{"formula": "β-ReCl4", "sg": "P2/c", "xc": "r²SCAN+rVV10", "m_e* along a [m0]": 10, "out-of-plane (⊥ ab) electron effective mass m* [m0]": 27}
{"formula": "CuCrV4O12", "sg": "C2", "xc": "r²SCAN+U", "DOS effective mass m_d* of the conduction band [m0]": 6.7, "effective density of states in the conduction band at 300 K [cm⁻³]": 4.3e+20, "energy distance to the next-lowest conduction band with the same spin orientation [eV]": 0.01, "absolute energy difference between the majority- and minority-spin conduction band edges [eV]": 0.06, "effective hole mass [m0]": 20, "effective hole mass for density of states calculations [m0]": 10}
{"formula": "ZrPd2Zn", "sg": "Pmmn", "xc": "r2SCAN", "magnitude of the Pd quadrupole coupling constant [MHz]": 45.8, "highest nuclear quadrupole resonance frequency of palladium [MHz]": 12.2, "zz component of the Zn electric-field-gradient tensor in its principal axis system [×10²¹ V/m²]": 2.41, "η of the EFG at Zn": 0.04, "magnitude of the Zn quadrupole coupling constant [MHz]": 7.12, "highest nuclear quadrupole resonance frequency of zinc [MHz]": 2.14}
{"formula": "Mg5AgSn4", "sg": "P4/mmm", "xc": "r2SCAN", "mean atoms-in-molecules (AIM) basin volume for Mg [Å3]": 7.6, "mean atoms-in-molecules (AIM) basin volume for Ag [Å3]": 32.9, "mean atoms-in-molecules (AIM) basin volume for Sn [Å3]": 38.3}
{"formula": "orthorhombic MnNiSi", "xc": "r2SCAN", "Bader partial charge averaged over Mn sites [e]": 0.67, "Bader partial charge averaged over Ni sites [e]": -0.60, "Bader partial charge averaged over Si sites [e]": -0.07}
{"formula": "Ba8InAl2", "sg": "Immm", "xc": "r2SCAN", "crystallographic density D_x [g/cm^3]": 4.41}
{"formula": "AuRh2S4", "sg": "Fd-3m", "xc": "HSE06", "calculated bandgap [eV]": 0.00}
{"formula": "Zr2CoAu", "sg": "P4/mmm", "xc": "r2SCAN", "magnitude of the Co quadrupole coupling constant [MHz]": 19.7, "highest nuclear quadrupole resonance frequency of cobalt [MHz]": 4.21}
{"formula": "Ag4Au", "sg": "C2/m", "xc": "r2SCAN", "Bader partial charge averaged over Ag sites [e]": 0.08, "Bader partial charge averaged over Au sites [e]": -0.30}
{"formula": "RbK2DyV2O8", "sg": "P-3m1", "xc": "r2SCAN", "E_form [eV atom⁻¹]": -2.81}
{"formula": "TiAgAl2", "sg": "P4/mmm", "xc": "r2SCAN", "bare conduction-electron plasma energy E_p [eV]": 4.41, "lowest principal unscreened plasma frequency [eV]": 4.29, "lowest-energy plasmon [eV]": 15.92, "absorptance averaged over the solar spectrum in the opaque limit [%]": 45, "visible light transmittance of a 10 nm film [%]": 22, "hyperbolic spectral bandwidth Δ(ħω) [eV]": 0.00}
{"formula": "potassium tritelluride", "sg": "Pnma", "xc": "r²SCAN + spin-orbit coupling", "SOC-corrected r2SCAN band gap [eV]": 0.81}